Relaxed structures from a DFT study of Cu on Zn's site at the threading mixed (a+c) dislocation in ZnO (P63mc)

They can include metastable forms and reference structures, such as a clean host or a free molecule. Learned potentials proposed many of the starting structures, and made any amorphous part.

The defect in the dipole's cell (CuO336Zn335, charge -1, net moment 0.7 μB), relaxed in r2SCAN:
672
Lattice="19.4025 -19.5811 2.2742 19.1206 19.5811 -3.3933 0 0 10.4225" pbc="T T T"
O 21.901 9.31 -1.956
O 17.105 12.108 -2.015
O 23.557 12.136 -1.983
O 15.603 14.991 -1.974
O 20.349 12.113 -1.928
O 18.891 14.923 -1.83
O 22.132 14.937 -1.817
Zn 28.366 7.499 -1.747
Zn 13.819 10.281 -1.662
Zn 26.737 10.259 -1.6
O 17.644 17.728 -1.624
O 20.86 17.724 -1.61
Zn 15.411 7.35 -1.514
Zn 15.462 13.075 -1.471
Zn 25.161 7.494 -1.413
Zn 17.022 10.213 -1.428
Zn 23.518 10.269 -1.38
Zn 25.186 13.066 -1.396
Zn 26.89 4.751 -1.348
Zn 18.692 7.421 -1.308
Zn 21.951 7.466 -1.274
Zn 20.279 10.236 -1.327
Zn 18.712 13.024 -1.304
Zn 21.96 13.049 -1.28
Zn 17.242 15.826 -1.199
Zn 20.513 4.671 -1.099
Zn 23.733 4.696 -1.137
Zn 20.51 15.832 -1.131
Zn 35.701 0.902 -1
Zn 32.451 1.281 -0.978
Zn 28.874 2.096 -1.032
Zn 25.733 1.938 -0.898
Zn 19.256 18.623 -0.903
Zn 19.356 1.906 -0.816
Zn 22.55 1.912 -0.823
O 32.983 4.87 -0.645
Zn 21.337 -0.886 -0.478
Zn 24.526 -0.872 -0.504
Zn 27.703 -0.809 -0.529
O 8.445 1.941 -0.514
O 11.65 1.884 -0.53
Zn 34.589 3.745 -0.439
O 7.209 4.707 -0.285
Zn 26.643 -3.648 -0.169
Zn 13.011 0.56 -0.214
O 31.718 -4.428 -0.142
O 10.544 4.622 -0.123
O 9.024 7.476 -0.078
Zn 3.631 0.921 0.026
Zn 6.837 0.936 0.012
Zn 10.023 0.88 0.001
O 29.838 4.835 0.048
Zn 29.991 -3.388 0.112
O 10.697 10.31 0.066
Zn 28.422 -6.381 0.164
Zn 17.047 -3.741 0.158
Zn 5.574 3.735 0.246
O 12.304 7.378 0.171
O 28.26 7.562 0.22
Zn 8.825 3.716 0.308
O 13.877 10.284 0.334
Zn 31.592 4.217 0.407
O 13.954 4.4 0.355
Zn 7.358 6.542 0.439
O 26.663 10.31 0.369
Zn 31.627 -6.332 0.468
Zn 12.121 3.573 0.517
O 15.474 7.353 0.486
O 15.518 13.105 0.521
O 33.836 -1.739 0.622
O 26.851 4.727 0.619
Zn 10.591 6.467 0.607
O 25.119 7.499 0.555
O 17.06 10.229 0.561
O 23.485 10.294 0.593
O 25.125 13.125 0.578
Zn 15.594 -6.572 0.701
O 12.355 -4.723 0.654
Zn 29.934 6.691 0.661
O 18.72 7.407 0.678
O 21.949 7.454 0.703
O 20.282 10.25 0.653
O 18.727 13.06 0.68
O 21.936 13.09 0.697
O 10.751 -7.483 0.818
Zn 33.32 -3.648 0.84
O 30.731 -1.508 0.83
O 17.25 4.546 0.78
O 23.742 4.658 0.838
Zn 12.233 9.273 0.798
Zn 28.335 9.411 0.838
O 17.275 15.889 0.792
O 29.006 1.999 0.942
O 20.533 4.626 0.887
Zn 13.824 6.322 0.939
O 20.495 15.89 0.852
Zn 14.018 -9.346 0.959
O 35.71 0.992 0.985
O 32.448 1.198 1.017
Zn 13.821 12.171 0.963
Zn 14.059 -3.918 1.056
O 25.807 1.873 1.085
Zn 26.774 6.617 1.102
Zn 15.408 9.254 1.073
Zn 25.124 9.365 1.142
O 19.222 18.691 1.077
O 7.596 -7.462 1.198
Zn 12.433 -6.586 1.236
O 9.3 -4.684 1.222
O 16.171 1.716 1.188
O 19.384 1.831 1.171
O 22.596 1.854 1.161
Zn 28.494 3.882 1.185
Zn 17.077 12.1 1.206
Zn 15.582 14.941 1.237
Zn 17.078 6.468 1.257
Zn 23.579 6.55 1.332
Zn 18.66 9.298 1.253
Zn 21.909 9.334 1.28
Zn 20.337 12.109 1.303
Zn 23.565 12.141 1.256
Zn 10.823 -9.336 1.418
Zn 35.465 -0.939 1.376
Zn 15.58 3.623 1.36
Zn 20.346 6.527 1.38
Zn 18.875 14.893 1.393
Zn 22.118 14.916 1.415
O 6.199 -4.629 1.477
O 11.328 -1.947 1.524
O 21.371 -0.957 1.506
O 24.597 -0.942 1.477
O 27.833 -0.878 1.46
Zn 32.362 -0.768 1.51
Zn 25.364 3.755 1.484
O 34.494 3.812 1.522
O 14.928 -1.379 1.561
O 18.138 -1.021 1.567
Zn 18.9 3.726 1.559
Zn 22.16 3.741 1.587
Zn 17.619 17.67 1.596
Zn 20.835 17.686 1.617
Zn 9.256 -6.569 1.717
O 8.16 -1.819 1.662
O 12.968 0.586 1.742
Zn 10.952 -3.838 1.776
O 23.381 -3.741 1.792
O 26.656 -3.732 1.828
O 4.953 -1.827 1.752
Zn 27.478 1.03 1.775
Zn 30.752 1.835 1.809
Zn 34.141 1.893 1.77
O 20.157 -3.753 1.872
Zn 17.829 0.906 1.932
Zn 21.007 0.948 1.903
Zn 24.227 0.962 1.866
O 20.121 -14.891 2.04
O 23.342 -14.881 1.961
O 21.919 -6.537 2.047
O 25.164 -6.519 2.025
O 3.651 0.966 2.009
O 6.864 0.988 1.992
O 10.041 0.955 1.974
O 21.896 -12.111 2.122
O 25.141 -12.093 2.089
O 23.574 -9.315 2.112
O 16.983 -3.876 2.12
Zn 7.823 -3.709 2.096
Zn 14.854 0.632 2.11
O 20.349 -9.336 2.224
O 26.834 -9.299 2.151
O 18.712 -6.579 2.241
O 28.431 -6.492 2.152
O 30.023 -3.764 2.193
Zn 4.625 -3.715 2.232
Cu 29.426 -1.883 2.193
Zn 23.003 -1.84 2.217
Zn 26.244 -1.814 2.183
O 31.39 3.731 2.227
O 5.596 3.782 2.231
Zn 19.814 -18.689 2.335
O 16.97 -14.835 2.257
O 18.693 -12.091 2.301
Zn 19.789 -1.851 2.281
Zn 13.051 -1.453 2.346
Zn 9.823 -0.97 2.35
O 8.866 3.782 2.299
Zn 16.597 -1.966 2.38
Zn 6.578 -0.916 2.431
O 7.379 6.58 2.423
Zn 21.754 -15.879 2.546
O 17.137 -9.309 2.501
O 31.707 -6.378 2.472
Zn 21.795 -4.633 2.537
Zn 25.021 -4.603 2.511
Zn 3.35 -0.932 2.475
O 12.202 3.674 2.521
O 15.521 -12.034 2.637
Zn 28.286 -4.571 2.64
Zn 33.098 4.636 2.639
O 10.632 6.503 2.595
O 29.872 6.532 2.624
Zn 18.572 -15.909 2.67
Zn 23.532 -13.055 2.684
Zn 25.205 -10.23 2.743
Zn 23.556 -7.429 2.69
Zn 26.789 -7.404 2.73
O 15.504 -6.536 2.666
Zn 18.652 -4.68 2.72
Zn 11.727 1.741 2.688
Zn 2.045 1.854 2.73
Zn 5.263 1.886 2.704
Zn 8.481 1.876 2.717
Zn 20.325 -13.078 2.784
Zn 21.991 -10.26 2.785
Zn 28.439 -10.227 2.844
Zn 20.368 -7.463 2.809
O 12.275 9.28 2.795
O 28.272 9.327 2.804
O 13.933 -9.292 2.927
Zn 30.039 -7.36 2.927
O 13.858 -3.661 2.911
O 33.435 -3.588 2.855
Zn 7.226 4.677 2.94
O 13.879 6.322 2.943
Zn 17.158 -13.045 3.04
Zn 18.793 -10.254 2.979
O 13.868 12.182 2.965
O 12.324 -12.028 3.142
Zn 17.185 -7.449 3.108
Zn 31.655 -4.466 3.073
Zn 10.527 4.581 3.087
O 26.711 6.535 3.071
Zn 9.001 7.472 3.14
O 15.448 9.242 3.069
O 25.088 9.326 3.112
O 12.341 -6.497 3.205
Zn 15.519 -4.646 3.211
O 28.4 3.735 3.153
O 17.113 6.431 3.247
O 18.678 9.282 3.237
O 17.104 12.111 3.197
O 23.557 12.136 3.229
O 15.605 15.003 3.24
Zn 15.62 -10.209 3.337
O 23.544 6.496 3.307
O 21.901 9.309 3.256
Zn 10.654 10.324 3.276
O 20.349 12.114 3.284
O 10.737 -9.266 3.387
O 35.436 -0.86 3.358
O 15.644 3.544 3.367
Zn 30.093 4.725 3.356
O 20.344 6.484 3.361
Zn 12.239 7.373 3.38
O 18.892 14.927 3.382
O 22.132 14.937 3.395
Zn 14.039 -12.904 3.516
O 32.349 -0.653 3.469
O 18.908 3.66 3.55
O 25.297 3.677 3.459
Zn 13.839 4.402 3.535
Zn 28.376 7.493 3.47
Zn 14.018 -7.448 3.573
O 22.127 3.672 3.569
Zn 13.82 10.278 3.553
Zn 26.739 10.257 3.614
O 17.635 17.739 3.584
O 20.856 17.726 3.601
O 9.168 -6.494 3.685
O 10.811 -3.701 3.74
O 30.555 1.308 3.678
Zn 15.412 7.35 3.699
Zn 15.464 13.08 3.741
Zn 12.419 -10.185 3.789
Zn 33.797 -1.873 3.824
O 24.13 0.872 3.846
O 27.326 0.936 3.756
O 34.168 2.049 3.751
Zn 25.163 7.494 3.799
Zn 17.022 10.215 3.785
Zn 23.519 10.269 3.831
Zn 25.187 13.066 3.816
Zn 12.523 -4.662 3.904
O 17.782 0.831 3.909
O 20.946 0.869 3.883
Zn 26.897 4.752 3.857
Zn 18.693 7.422 3.904
Zn 21.952 7.465 3.937
Zn 20.279 10.236 3.885
Zn 18.713 13.026 3.908
Zn 21.961 13.05 3.931
Zn 17.209 4.603 3.989
Zn 17.249 15.833 4.017
Zn 10.848 -7.433 4.065
O 7.735 -3.628 4.068
O 29.201 -1.934 4.134
O 14.773 0.578 4.071
Zn 20.514 4.67 4.113
Zn 23.737 4.694 4.074
Zn 20.512 15.833 4.082
O 4.572 -3.651 4.21
O 22.915 -1.921 4.196
O 26.092 -1.927 4.16
Zn 35.708 0.897 4.214
Zn 32.497 1.206 4.192
Zn 28.855 2.097 4.182
O 19.826 -18.632 4.319
O 19.721 -1.933 4.26
O 12.961 -1.319 4.309
O 9.731 -0.878 4.337
Zn 30.561 -0.592 4.325
Zn 25.724 1.934 4.31
Zn 19.254 18.625 4.309
Zn 7.634 -7.441 4.446
O 16.591 -2.099 4.358
O 6.507 -0.841 4.412
Zn 16.152 1.854 4.398
Zn 19.354 1.905 4.395
Zn 22.547 1.907 4.386
O 21.757 -15.832 4.527
Zn 9.332 -4.709 4.47
O 21.722 -4.687 4.513
O 24.973 -4.661 4.496
O 3.3 -0.867 4.456
O 18.548 -15.846 4.646
O 28.263 -4.626 4.639
Zn 27.635 -0.813 4.63
O 32.862 4.7 4.581
O 23.529 -13.02 4.663
O 25.204 -10.216 4.725
O 23.524 -7.446 4.668
O 26.795 -7.418 4.719
O 18.546 -4.752 4.689
Zn 6.194 -4.646 4.718
Zn 21.329 -0.888 4.731
Zn 24.519 -0.885 4.701
O 2.002 1.913 4.71
O 5.222 1.942 4.685
O 8.444 1.943 4.697
O 11.649 1.886 4.682
O 20.294 -13.042 4.76
O 21.958 -10.247 4.76
O 28.468 -10.213 4.834
O 20.298 -7.485 4.779
Zn 11.248 -2.067 4.766
Zn 14.894 -1.299 4.79
Zn 18.113 -0.911 4.788
Zn 34.569 3.707 4.782
O 18.727 -10.256 4.95
O 30.084 -7.36 4.932
Zn 8.123 -1.868 4.893
O 7.208 4.709 4.927
O 17.086 -13.026 5.008
Zn 23.348 -3.68 5.021
Zn 4.925 -1.861 4.982
Zn 13.01 0.562 4.997
Zn 18.235 -17.748 5.083
O 17.08 -7.505 5.075
O 31.73 -4.428 5.087
Zn 20.151 -3.676 5.106
Zn 26.588 -3.651 5.064
O 10.543 4.625 5.088
O 9.023 7.481 5.133
Zn 23.379 -14.913 5.194
Zn 25.145 -6.476 5.249
O 15.354 -4.765 5.167
Zn 29.874 -3.622 5.196
Zn 3.631 0.923 5.238
Zn 6.837 0.938 5.224
Zn 10.023 0.882 5.213
Zn 20.178 -14.935 5.278
Zn 25.149 -12.096 5.321
O 15.516 -10.272 5.303
Zn 23.582 -9.293 5.347
Zn 21.923 -6.489 5.282
O 29.989 4.681 5.31
O 10.695 10.322 5.273
Zn 21.93 -12.118 5.36
Zn 26.816 -9.278 5.382
Zn 28.379 -6.442 5.404
Zn 17.04 -3.742 5.372
O 12.303 7.385 5.383
O 28.307 7.504 5.435
Zn 17.041 -14.924 5.493
O 13.9 -13.058 5.473
Zn 18.748 -12.123 5.543
Zn 20.38 -9.32 5.466
O 13.905 -7.513 5.537
Zn 18.744 -6.533 5.488
Zn 5.573 3.738 5.457
Zn 8.825 3.718 5.52
O 13.87 10.302 5.548
O 13.953 4.403 5.566
O 26.681 10.288 5.582
Zn 31.63 -6.347 5.688
Zn 12.121 3.576 5.728
Zn 31.642 3.708 5.741
Zn 7.358 6.545 5.651
O 15.472 7.36 5.698
O 15.508 13.118 5.73
O 12.328 -10.262 5.753
Zn 17.192 -9.34 5.751
O 33.816 -1.705 5.824
O 26.876 4.716 5.824
Zn 10.59 6.471 5.818
O 25.133 7.492 5.767
O 17.057 10.235 5.773
O 23.491 10.29 5.805
O 25.132 13.115 5.79
Zn 15.588 -12.13 5.907
Zn 15.589 -6.573 5.913
O 12.355 -4.725 5.866
Zn 29.976 6.567 5.854
O 18.72 7.41 5.89
O 21.952 7.455 5.914
O 20.283 10.251 5.865
O 18.723 13.062 5.891
O 21.936 13.088 5.909
O 10.751 -7.489 6.03
O 17.248 4.549 5.991
O 23.745 4.66 6.049
Zn 12.23 9.281 6.01
Zn 28.351 9.364 6.041
O 17.265 15.891 6.005
Zn 33.334 -3.645 6.068
O 32.437 1.558 6.131
O 28.92 1.966 6.145
O 20.532 4.628 6.098
O 20.492 15.888 6.064
Zn 14.016 -9.35 6.174
O 35.679 1.023 6.208
Zn 13.823 6.326 6.15
Zn 13.804 12.196 6.174
Zn 14.058 -3.914 6.271
O 30.603 -0.576 6.288
O 25.76 1.878 6.289
Zn 26.789 6.606 6.312
Zn 15.402 9.264 6.283
O 19.227 18.69 6.288
Zn 12.435 -12.101 6.383
O 7.596 -7.464 6.412
Zn 12.433 -6.587 6.449
O 9.299 -4.686 6.434
O 16.166 1.716 6.399
O 19.375 1.832 6.381
O 22.575 1.855 6.369
Zn 28.514 3.853 6.391
Zn 25.13 9.36 6.353
Zn 17.067 12.109 6.416
Zn 15.557 14.957 6.449
Zn 17.076 6.472 6.468
Zn 23.584 6.553 6.542
Zn 18.657 9.302 6.463
Zn 21.911 9.335 6.49
Zn 20.335 12.111 6.514
Zn 23.567 12.138 6.467
Zn 10.83 -9.34 6.635
O 27.663 -0.881 6.586
Zn 35.474 -0.917 6.593
Zn 15.58 3.624 6.571
Zn 20.347 6.53 6.59
Zn 18.868 14.894 6.605
Zn 22.116 14.914 6.627
O 6.199 -4.63 6.689
O 11.326 -1.948 6.736
O 21.351 -0.959 6.716
O 24.554 -0.945 6.684
Zn 32.463 -0.659 6.695
Zn 25.372 3.764 6.696
O 34.511 3.88 6.744
O 14.922 -1.386 6.771
O 18.128 -1.024 6.778
Zn 18.899 3.728 6.771
Zn 22.161 3.745 6.797
Zn 17.626 17.669 6.815
Zn 20.837 17.685 6.83
Zn 9.258 -6.571 6.929
O 8.159 -1.819 6.874
Zn 10.952 -3.839 6.987
O 23.376 -3.746 7.007
O 4.952 -1.826 6.964
O 12.966 0.585 6.953
Zn 27.4 1.02 7.002
Zn 30.591 1.383 6.974
Zn 34.144 1.972 7.032
O 18.194 -17.675 7.063
O 20.15 -3.759 7.086
O 26.655 -3.721 7.062
Zn 17.823 0.904 7.144
Zn 20.993 0.947 7.117
Zn 24.195 0.959 7.078
O 23.339 -14.879 7.173
O 25.161 -6.522 7.232
O 29.989 -3.653 7.192
Zn 29.333 -1.736 7.226
O 3.648 0.967 7.221
O 6.862 0.988 7.204
O 10.04 0.955 7.186
O 20.112 -14.892 7.252
O 21.889 -12.112 7.334
O 25.141 -12.089 7.303
O 23.571 -9.317 7.324
O 21.914 -6.544 7.259
O 16.977 -3.884 7.333
Zn 7.823 -3.71 7.308
Zn 14.851 0.63 7.321
O 20.338 -9.344 7.436
O 26.836 -9.284 7.369
O 28.432 -6.443 7.391
Zn 4.625 -3.715 7.444
Zn 22.974 -1.848 7.432
Zn 26.174 -1.822 7.443
O 5.596 3.783 7.442
Zn 19.819 -18.69 7.549
O 16.938 -14.855 7.461
O 18.672 -12.105 7.512
O 18.701 -6.593 7.455
Zn 19.776 -1.858 7.494
O 8.866 3.782 7.511
Zn 16.59 -1.973 7.593
Zn 13.046 -1.451 7.558
Zn 9.821 -0.97 7.562
Zn 6.577 -0.916 7.643
O 31.417 3.701 7.641
O 7.38 6.582 7.634
O 17.112 -9.338 7.717
O 31.686 -6.334 7.687
Zn 21.789 -4.64 7.75
Zn 25.021 -4.612 7.721
Zn 3.348 -0.932 7.687
O 12.202 3.674 7.732
Zn 21.749 -15.876 7.758
Zn 33.059 4.708 7.819
O 10.631 6.504 7.806
O 29.862 6.554 7.823
Zn 18.559 -15.907 7.877
Zn 23.53 -13.052 7.896
O 15.466 -12.1 7.868
Zn 23.554 -7.431 7.901
Zn 26.794 -7.386 7.948
O 15.496 -6.549 7.878
Zn 18.645 -4.692 7.931
Zn 28.334 -4.5 7.885
Zn 11.726 1.742 7.899
Zn 2.042 1.856 7.941
Zn 5.262 1.887 7.916
Zn 8.48 1.877 7.928
Zn 20.315 -13.078 7.994
Zn 21.986 -10.262 7.996
Zn 25.206 -10.224 7.956
Zn 20.362 -7.471 8.02
O 12.274 9.279 8.006
O 28.267 9.331 8.009
Zn 28.44 -10.222 8.056
O 13.92 -9.312 8.138
Zn 30.035 -7.352 8.141
O 13.856 -3.669 8.128
O 33.405 -3.562 8.067
Zn 18.781 -10.265 8.189
Zn 7.226 4.68 8.151
O 13.878 6.321 8.154
O 13.867 12.182 8.171
Zn 17.138 -13.065 8.253
O 12.316 -12.062 8.343
Zn 17.173 -7.473 8.317
Zn 31.583 -4.406 8.256
Zn 10.526 4.582 8.298
O 26.707 6.531 8.281
O 15.447 9.242 8.279
O 25.086 9.325 8.322
O 12.339 -6.507 8.417
Zn 15.514 -4.66 8.424
O 28.362 3.71 8.359
Zn 9.002 7.477 8.351
O 18.678 9.281 8.447
Zn 15.59 -10.262 8.542
Zn 30.037 4.727 8.501
O 17.113 6.431 8.457
O 23.542 6.497 8.517
Zn 10.655 10.329 8.492
O 10.744 -9.285 8.601
O 35.457 -0.853 8.564
O 32.44 -0.575 8.63
O 15.645 3.544 8.578
O 20.344 6.485 8.571
Zn 12.239 7.373 8.591
Zn 13.97 -13.057 8.696
O 25.289 3.677 8.671
Zn 13.839 4.401 8.747
Zn 14.012 -7.47 8.784
O 18.908 3.66 8.761
O 22.125 3.673 8.779
O 9.171 -6.502 8.896
O 30.543 1.24 8.933
Zn 12.416 -10.23 9.005
O 10.81 -3.705 8.951
O 27.333 0.936 8.988
O 34.15 2.076 9.013
Zn 12.519 -4.673 9.114
Zn 33.809 -1.85 9.061
O 17.785 0.833 9.121
O 20.951 0.871 9.097
O 24.134 0.88 9.061
O 29.163 -1.843 9.151
Zn 17.209 4.603 9.2
Zn 10.847 -7.451 9.275
O 7.736 -3.633 9.28
O 14.774 0.577 9.281
O 4.574 -3.655 9.422
O 22.928 -1.916 9.411
O 26.121 -1.896 9.422
O 19.818 -18.628 9.533
O 19.728 -1.929 9.472
O 12.963 -1.321 9.521
O 9.733 -0.881 9.548
Zn 30.639 -0.668 9.499
O 16.595 -2.096 9.57
O 6.509 -0.844 9.624
Zn 16.153 1.854 9.609
O 21.76 -15.83 9.738
Zn 7.641 -7.459 9.654
Zn 9.332 -4.717 9.681
O 21.739 -4.681 9.726
O 25.007 -4.648 9.706
O 3.302 -0.87 9.666
O 18.552 -15.835 9.853
O 23.536 -13.015 9.874
O 25.216 -10.203 9.937
O 23.539 -7.436 9.879
O 26.824 -7.382 9.934
Zn 6.196 -4.653 9.928
O 18.556 -4.746 9.898
O 28.397 -4.524 9.89
O 2.002 1.911 9.921
O 5.222 1.94 9.896
O 20.303 -13.037 9.969
O 21.968 -10.241 9.97
O 28.47 -10.208 10.045
O 20.309 -7.477 9.989
Zn 11.25 -2.071 9.977
Zn 14.896 -1.299 10.004
Zn 18.118 -0.91 10
O 30.095 -7.363 10.138
Zn 8.124 -1.872 10.104
O 17.105 -13.001 10.218
O 18.739 -10.244 10.158
Zn 23.371 -3.678 10.229
Zn 4.927 -1.865 10.194
Zn 18.229 -17.735 10.291
O 17.09 -7.494 10.284
Zn 20.163 -3.674 10.316
Zn 23.381 -14.909 10.404
O 15.361 -4.763 10.379
Zn 20.184 -14.93 10.488
Zn 25.155 -12.086 10.53
O 15.525 -10.246 10.507
Zn 21.933 -6.484 10.494
Zn 25.159 -6.464 10.467
Zn 21.937 -12.113 10.571
Zn 23.591 -9.285 10.557
Zn 26.829 -9.252 10.588
Zn 17.063 -14.893 10.713
O 13.904 -13 10.662
Zn 20.391 -9.312 10.676
O 13.909 -7.506 10.749
Zn 18.753 -6.527 10.697
Zn 18.764 -12.108 10.756
O 12.329 -10.252 10.971
Zn 17.201 -9.329 10.956
Zn 15.593 -12.107 11.091
Zn 12.424 -12.096 11.594
O 18.19 -17.669 12.27
